Computed values

| Crystal | System | Functional | Remark | Result |
|---|---|---|---|---|
| non-crystalline Ga-Zn oxide of metal composition Ga:Zn = 1:1 | O atom (bonded to 2 Ga and 1 Zn; 3.99 Å from the defect) at interstitial H (charge -1; as a hydroxyl; nearest metals Ga at 2.4 Å, Ga at 2.5 Å, Zn at 2.5 Å, Ga at 2.7 Å and Ga at 2.9 Å) | r2SCAN meta-GGA | not checked against measurements; a learned potential made the glass; metals trap two of the electrons, and in HSE06 such forms are almost never as stable as charge +1; includes a lasting rearrangement of the glass; without the cell's charged background, about 0.2 eV higher per unit of positive charge; with the core hole its sign may differ | initial-state O 1s core-level binding energy shift relative to the O average in the defect-free film -0.10 eV; initial-state O 1s core-level binding energy shift relative to the same atom in the defect-free structure 0.08 eV |
| gas-phase ion-pair formation e⁻ + SiMe2I → SiMeI⁺ + CH3⁻ + e⁻ | - | r2SCAN-D4//ωB97X-D3(BJ) | not checked against measurements | thermodynamic threshold energy at 0 K 10.64 eV |
| (OH)_S defect in isolated 1L 1T-SnS2 | - | rev-vdW-DF2 | a shallow level, mostly set by the cell's size; depends on the cell's size; such values missed their lab check | charge-state transition level (+1/0) referenced to the VBM 1.10 eV; charge-state transition level (+1/0) under the CBM 0.38 eV; CTL (+1/0) w.r.t. vacuum -5.84 eV |
| CH3N(CH3)CH(O)CHN(CH3)CH3* on Co(0001) | - | r2SCAN+rVV10//rev-vdW-DF2 | the same calculation in rev-vdW-DF2 missed its lab check | formation energy relative to CH4(g), NH3(g), H2O(g) and H2(g) 5.88 eV |
| the 180° domain wall on (11-20) in wurtzite Al0.750Y0.250N | the armchair inversion boundary, one random arrangement of 240 sites | r2SCAN+rVV10 | - | single-domain lattice parameter a 3.282 Å; c_single-domain 5.138 Å |
| gaseous ReOF | name: fluorooxorhenium | ωB97X-D3(BJ) | - | harm. freq. (mode 1/3, ascending) 163 cm-1; harm. freq. (mode 2/3, ascending) 694 cm-1; harm. freq. (mode 3/3, ascending) 1108 cm-1 |
| the gas-phase dissociation Ta(CF3)F4 → Ta(CF3)F3 + F | - | r2SCAN-D4//ωB97X-D3(BJ) | not checked against measurements | BDE at 0 K 6.11 eV |
| Mg1 O1 | Pb_{Mg} defect, neutral, 1e20 defects/cm³ | r2SCAN + T-matrix and Boltzmann transport | this method missed its lab check | mean phonon-defect scattering rate at 2 THz (force-constant perturbation only) 0.39 ns⁻¹; mean phonon-defect scattering rate at 3 THz (force-constant perturbation only) 2.2 ns⁻¹; mean phonon-defect scattering rate at 4 THz (force-constant perturbation only) 9.2 ns⁻¹; mean phonon-defect scattering rate at 6 THz (force-constant perturbation only) 140 ns⁻¹; mean phonon-defect scattering rate at 8 THz (force-constant perturbation only) 140 ns⁻¹; mean phonon-defect scattering rate at 12 THz (force-constant perturbation only) 190 ns⁻¹ |
| (1,3-cyclohexadiene)(methylcyclopentadienyl)iridium adsorbed on bare Ir(111) | coverage 0.98 per nm², intact | r2SCAN+rVV10 | this method missed its lab check; partly dissociated, with a bond stretched by over 18% | adsorption energy, negative when adsorption is favourable -2.61 eV |
| gas-phase DEA reaction InF2(OH) + e⁻ → InF(OH) + F⁻ | - | ωB97M-V//ωB97X-D3(BJ) | not checked against measurements | thermodynamic threshold energy at 0 K 1.13 eV |
| isolated Ir adatom on strained Cu(110) (in-plane εxx = εyy = −1.5%) | - | r2SCAN+rVV10 | not checked against measurements; a lower route may have been missed; the adatom is metastable, as it's lower once it enters or rearranges the surface | activation energy for adatom hopping in the second easiest direction 2.398 eV; activation energy for adatom exchange with a surface atom 0.195 eV |
| amorphous phase of In-Ga-Zn-O with 2:1:2 cation stoichiometry | Zn atom (bonded to 4 O; 2.41 Å from the defect) at an O vacancy holding one H (charge -1; as H on metal; the missing O was bonded to 2 In and 2 Zn; nearest metals Zn at 2.0 Å, In at 2.1 Å, In at 2.3 Å, Zn at 2.4 Å and Ga at 2.7 Å) | r2SCAN meta-GGA | such values missed their lab check; a learned potential made the glass; it may ionize in a larger cell; metals trap two of the electrons, and in HSE06 such forms are almost never as stable as charge +1 | ⁶⁷Zn quadrupole coupling constant (C_Q) 20.7 MHz; EFG asymmetry parameter η 0.43 |
| m-HfO2 | Sn_{Hf}-H_{i} complex, charge +1, C1 symmetry, local vibrational mode: the 2nd highest of 2, a bend or wag of H across its bond to O | r2SCAN meta-GGA | - | ¹⁶O → ¹⁸O isotope shift of the harmonic frequency for an O atom 0.98 Å from the defect H atom -3.1 cm-1 |
| hydroxylated monoclinic ZrO2(-111) with 4.5 bridging OH nm⁻² | reaction O-H* + Ru(EtCp)2 → O-Ru(EtCp)* + EtCpH (Ru(EtCp)2 = bis(ethylcyclopentadienyl)ruthenium) at a full inhibitor layer of aniline (bound by aniline + OH* → C6H6N* + H2O; 2.3 per nm²), 1.33 nm² cell | optB88-vdW//r2SCAN+rVV10 | not checked against measurements; from a constrained structure, not a true saddle | ETS relative to the separated reactants 0.60 eV; transition-state energy relative to the adsorbed state 1.81 eV; change in transition-state energy on inhibition, inhibited minus uninhibited, most favourable site on each surface 0.07 eV |
| TiCl4 on the unhydroxylated, clean rutile GeO2(110) slab | coverage 0.93 per nm², reacted: split into TiCl3 (on Ge and O) and Cl (on Ge), 1 Ti-Cl bond opened | ωB97M-V//r2SCAN+rVV10 | not checked against measurements; depends on the slab's thickness; other products may be lower | adsorption energy with surface reaction, referenced to the gas-phase molecule (exothermic negative) -2.19 eV |
| hydroxylated wurtzite ZnO(0001), with 5.6 bridging OH per nm² | band of the umbrella of CH3 bonded to Si (3 modes per cell) at the reacting site after the step O-H* + SiMe3(NMe2) → O-SiMe3* + HNMe2, 1.1 nm² cell | r2SCAN+rVV10 | such values missed their lab check in r2SCAN+rVV10; the slab has an unscreened polarization field; the product may have lower forms | intensity-weighted average harmonic wavenumber 1249 cm-1; harmonic frequency with H replaced by D 994 cm-1 |
| Mg and Hf co-doped wurtzite AlN (16.7% and 16.7% of cation sites, respectively) | (0001) film at +3% biaxial strain, one quasi-random Al32Mg8Hf8N48 cell, single domain | r2SCAN+rVV10 | this method missed its lab check | out-of-plane d33,f of a substrate-clamped film 23.07 pm/V |
| ZnF2(110) | reaction ZnI2* → Zn vacancy + ZnI2(g) at a top Zn atom (originally bonded to 5 F), 1.65 nm² cell | RPBE//r2SCAN+rVV10 | not checked against measurements; a state may be metastable | E_des of the etch product -0.02 eV |
| 4H-SiC | V_{Si}-H_{i} complex, 4H polytype, charge -2, spin 1/2, on the quasi-cubic site of Si, about C1 symmetry, nucleus: C with 4 Si at 1.88 to 1.90 Å, 2.91 Å from the atom with the most spin | HSE06 hybrid DFT | - | ¹³C hyperfine tensor eigenvalue with the smallest absolute value 14.6 MHz; intermediate-magnitude principal value of the ¹³C hyperfine tensor 14.8 MHz; largest-magnitude principal value of the ¹³C hyperfine tensor 27.3 MHz; core-polarization contribution to the ¹³C isotropic hyperfine coupling constant -4.07 MHz |
| substitutional W on the Ta site in amorphous Ir45Ta55 | mean over sites | PBEsol on r2SCAN geometries | the same calculation in r2SCAN missed its lab check; a learned potential made the glass; only 2 sites gave a value; sites were chosen for an easy hop of the host's atom | activation energy of the vacancy hop relative to that of Ta itself (difference in barriers minus vacancy binding) 1.01 eV |
| otherwise H-covered Si(001)-2×1 | reaction SiH2(g) → SiH2* (addition to dangling bonds; the Si atom bridges the two sites) at the two atoms of one dimer (bare Ge and bare Ge), 2.36 nm² cell | r2SCAN+rVV10 | a structure isn't fully relaxed; other bonds change too; the product isn't quite the equation's | ΔZPE of reaction (separated reactants → product) 0.11 eV |
| reaction in which H2O2 oxidizes the Si-Si bond of the silicon model cluster SiH2(OH)-Si(SiH3)3 in water | 3 further explicit waters, etchant at 1 mol/L, multistep oxidation | ωB97M-V/C-PCM//B3LYP-D4 | this method missed its lab check | Gibbs free energy of activation ΔG‡ at 25 °C for the greatest climb from the reactants or any previously reached minimum 86.2 kJ mol⁻¹; common logarithm of the transition-state theory (TST) rate per bond per second in 1 molar etchant at 25 °C -2.3 |
| bare Ru(0001) surface | reaction HfI4 → HfI3* + I* at a full inhibitor layer of aniline (bound by aniline → C6H6N* + ½ H2; 1.9 per nm²), 1.57 nm² cell | r2SCAN+rVV10 | an unconfirmed saddle; the inhibitors move aside, over an unknown barrier | reacting Hf-I distance at the transition state 3.63 Å; reacting I-Ru distance at the transition state 2.79 Å |
| GaCl3/fluorinated α-Al2O3(0001) (15.3 bridging F nm⁻²) | coverage 0.73 per nm², intact | r2SCAN+rVV10 | - | surface deformation energy 0.01 eV; deformation energy of the adsorbate 0.01 eV; adsorbate-surface interaction energy relative to the deformed fragments -0.41 eV; nonlocal vdW term of the adsorption energy -0.27 eV; adsorption-induced change in zero-point energy 0.01 eV; highest normal-mode wavenumber of the adsorbate in the harmonic approximation 461 cm-1 |